Q: What does HSEsol give for Li_Zn in GaInO4Zn [P2/m] (cation-ordered structure, lowest-energy configuration for each charge state) (remark: not checked against measurements)?
A: The lowest principal value of the defect elastic dipole, q = -1, Fermi energy at the valence-band maximum (expansion positive) is -6.6 eV, the elastic dipole tensor, middle principal component, q = -1, E_F at VBM, positive if the defect expands the lattice is -2.0 eV and the highest elastic dipole principal value for the defect with charge -1, Fermi level at the top of the valence band (expansion positive) is -0.8 eV.

Task: estimate the PBEsol ΔSCF on r²SCAN+rVV10 geometries result for a C atom (bonded to H, 2 C and Hf; one of 10 alike) of intact adsorbed HfCp2Cl2 on amorphous Al2O3 bearing 7.2 OH groups per square nanometer (surface concentration Γ = 0.90 nm⁻²) (remark: not checked against measurements; one small patch, and a learned potential made the glass; the surface is metastable, as it has a lower form).
Answer: core-level C 1s binding-energy shift (relative to C bonded to H, 2 C and Hf in gaseous HfCp2Cl2) -0.92 eV